DFT results

transition state of hydrogen in-diffusion at the (10-11) surface of ruthenium, H coverage 1.5 atoms/nm², between the most stable surface site and the most stable subsurface site up to 2.15 Å deep
functional: rev-vdW-DF2
lower transverse-mode frequency of hydrogen in the rigid-lattice approximation: 1503 cm-1
higher frequency of the two H modes orthogonal to the reaction coordinate in a rigid host: 1786 cm-1

the transition state for diffusion of H into the Rh(100) surface, the most weakly bound atom of an adsorbed layer of 10.4 H atoms/nm² (6 per cell), with the others left on the surface, between its most stable site on the surface and that up to 2.15 Å deep
functional: rev-vdW-DF2
remark: the saddle leads to a state with another adatom moved
lower transverse-mode frequency of hydrogen in the rigid-lattice approximation: 1216 cm-1
higher frequency of the two H modes orthogonal to the reaction coordinate in a rigid host: 1578 cm-1